Simulation summary

We ran PBEsol on tetragonal lead zirconium titanium oxide Pb3ZrTi2O9 [P4mm, No. 99] (+2% biaxial strain in the (001) plane, other dimensions held) and found that its mean electron mass is 0.87 electron masses.

When cinnabar-type HgTe is calculated with PBEsol, the mean electron mass is 0.59 electron masses. In experiments on HgTe (F-43m), the electron mass is 0.029 m_e (2e+15 carriers per cm³, bulk).